Simulation summary

- Ba2PtAgZn [P21/m, No. 11]: r²SCAN occupation n_3d per Zn atom 10, mean energy of the filled zinc 3d states measured from the Fermi level -7.40 eV
- Sr2CoGe2 [C2/m, No. 12]: r²SCAN occupation n_3d per Co atom 7.8, mean energy of the filled cobalt 3d states measured from the Fermi level -2.21 eV, occupation n_4s per Ge atom 1.7, mean energy of the filled germanium 4s states measured from the Fermi level -8.23 eV, occupation n_4p per Ge atom 3.6, mean energy of the filled germanium 4p states measured from the Fermi level -2.01 eV
- PtCuSb [Cmce, No. 64]: r²SCAN occupation n_5d per Pt atom 9.1, mean energy of the filled platinum 5d states measured from the Fermi level -3.74 eV, occupation n_3d per Cu atom 9.7, mean energy of the filled copper 3d states measured from the Fermi level -2.81 eV, occupation n_5s per Sb atom 1.7, mean energy of the filled antimony 5s states measured from the Fermi level -9.66 eV
- CsBe2(HPO4)(PO4) [P-1, No. 2]: r²SCAN occupation n_2p per O atom 5.0, mean energy of the filled oxygen 2p states measured from the valence band edge -3.02 eV